cubic perovskite ScLaO<sub>3</sub>
functional: WC
remark: doubtful: it includes the strain energy of another functional's geometry
total-energy difference E − E_P2/m: -10.29 meV atom⁻¹

YScO<sub>3</sub> (yttrium scandium oxide) (space group Pm-3m, #221)
functional: DFT-PBE
total-energy difference E − E_P2/m: 395.9 meV atom⁻¹

Co-Ni compound Co<sub>3</sub>Ni (space group P6<sub>3</sub>/mmc, #194)
functional: DFT (r2SCAN)
remark: doubtful: it includes the strain energy of another functional's geometry
total-energy difference E − E_P2/m: -25.66 meV atom⁻¹

ordered In<sub>0.75</sub>Ga<sub>0.25</sub>N (space group P6<sub>3</sub>mc, #186)
functional: DFT-PBEsol
total-energy difference E − E_P2/m: -271.7 meV atom⁻¹

CsCl-type AuLi (space group Pm-3m, #221)
functional: PET-MAD-S 1.6 (machine-learned potential)
total-energy difference E − E_P2/m: -57.63 meV atom⁻¹